gas-phase dissociative ionization e⁻ + RhMeCl → RhCl⁺ + CH3 + 2 e⁻ by r2SCAN-D4//ωB97X-D3(BJ) (remark: not checked against measurements) -> 0 K thermochemical limit for the reaction 10.99 eV
the gas-phase dissociative electron attachment e⁻ + HfCp2F → HfCpF + Cp⁻ by ωB97M-V//ωB97X-D3(BJ) (remark: not checked against measurements; spin-contaminated) -> 0 K thermochemical limit for the reaction 2.68 eV